Ti2NbAl9 in C2/m (+1% biaxial strain in the (001) plane) was studied in r²SCAN, where its maximum first-shell bond length around niobium equals 2.900 Å and its out-of-plane strain ε⊥ for the (001) orientation equals -0.548 %.

Ti₂SSeTe₂ in R3m (at the lattice parameters of Mo₂SSeTe₂) was studied in HSE03+SOC, where its calculated Eg equals 0.00 eV.

TiIr3Ga2 in P4/mmm (at 5 GPa) was studied in r²SCAN, where its isotropic Poisson ratio (VRH) equals 0.328, its longitudinal sound speed in the polycrystalline material equals 5.208 km s⁻¹, its transverse sound velocity vt of the polycrystalline aggregate equals 2.633 km s⁻¹ and its Debye temperature from elastic wave velocities equals 365.3 K.

4H-ZnS (under uniaxial strain of -3% in the [1-100] direction) was studied in PBEsol, where its energy difference ΔE with respect to the unstrained lattice equals 5.547 meV per atom and its uniaxial stress σ (positive in tension) equals -2.778 GPa.

Be3Zn3Se5Te in P3m1 was studied in TASK, where its calculated direct gap Eg,dir equals 2.321 eV.

An isolated sheet of HfZrTi₂Se₈ was studied in r²SCAN, where its E_vac − E_CBM equals 5.40 eV.

Within HSE06, PbHgTe₂ in Amm2 is found to have a calculated Eg of 0.00 eV.

Within r²SCAN, Y₂C₃N₆ in C2/m (remark: doubtful) is found to have a hole effective mass mh* harmonically averaged over directions of 1.569 m_0.